{"formula": "tetragonal Sn2IrRhBa", "sg": "I-4m2", "xc": "SCAN", "remark": "doubtful: it includes the strain energy of another functional's geometry", "formation energy [eV/atom]": -0.59}
{"formula": "PdPtLiZn", "sg": "I4/mmm", "xc": "DFT (r2SCAN)", "formation energy [eV/atom]": -0.59}
{"formula": "monoclinic Al6Pt2Mo2Nb", "sg": "Cm", "xc": "DFT (r2SCAN)", "formation energy [eV/atom]": -0.38}
{"formula": "monoclinic Mo2TaS3Se3", "sg": "Cm", "xc": "DFT (LDA)", "remark": "doubtful: it includes the strain energy of another functional's geometry", "formation energy [eV/atom]": -0.96}
{"formula": "LaSc6InN8", "sg": "C2/m", "xc": "rSCAN", "formation energy [eV/atom]": -1.72}
{"formula": "Zn3SbI3", "sg": "Pm", "xc": "DFT-PBEsol", "formation energy [eV/atom]": -0.46}
{"formula": "orthorhombic Ga5NiMoTi", "sg": "Pmm2", "xc": "DFT-PBEsol", "formation energy [eV/atom]": -0.31}
{"formula": "orthorhombic Ir6NbTi5", "sg": "Immm", "xc": "BEEF-vdW", "formation energy [eV/atom]": -0.83}